Computed values

compound & system & theory & remark & result \\
\hline
amorphous SiO2 with 4.1 OH per nm² & reaction O-[C3H9Si]* + TiBr4 → O-TiBr3* + [C3H9Si]Br at a full inhibitor layer of (dimethylamino)trimethylsilane (bound by SiMe3(NMe2) + H* → SiC3H9* + C2H7N; 2.8 per nm²), less one molecule per cell,, 1.45 nm² cell, gas at 10 Pa & transition-state theory on ωB97M-V//r²SCAN+rVV10 & not checked against measurements; one patch of a glass that a learned potential made; the slab has a lower form; with estimated vibrations & log10 of the net rate per site in s⁻¹, ignoring competing reactions (250 °C) -11.8; log10 of the net rate per site in s⁻¹, ignoring competing reactions (400 °C) -9.2; log10 of the net rate per site in s⁻¹, ignoring competing reactions (550 °C) -7.6 \\
W(110) (clean surface) & reaction PC4H11O3* → PC4H10O2* + HO* at a full inhibitor layer of butylphosphonic acid (bound by BuPO3H2 → PC4H10O3* + ½ H2; 5.4 per nm²), lateral cell area: 1.48 nm² & transition-state theory on rev-vdW-DF2//r²SCAN+rVV10 & r2SCAN+rVV10 missed its lab check on layers' densities and losses; an unconfirmed saddle; faster ways of decomposing weren't searched; other bonds change too; the initial surface has a lower form; the product can fall back, so it assumes a further step that takes 1 s; the products may lie far above their lowest places; with estimated vibrations & log10 of the net rate per site in s⁻¹, ignoring competing reactions (150 °C) 1.2; log10 of the net rate per site in s⁻¹, ignoring competing reactions (250 °C) 1.0; log10 of the net rate per site in s⁻¹, ignoring competing reactions (350 °C) 0.8; log10 of the net rate per site in s⁻¹, ignoring competing reactions (450 °C) 0.7 \\